DFT results

| crystal | space group | method | remark | highest optical phonon frequency at Γ [1/cm] |
|---|---|---|---|---|
| magnesium boronitride | P63/mmc, no. 194 | r²SCAN | without LO-TO splitting | 1848 |
| Al2BP3O12 | P1 | r²SCAN | without LO-TO splitting | 1285 |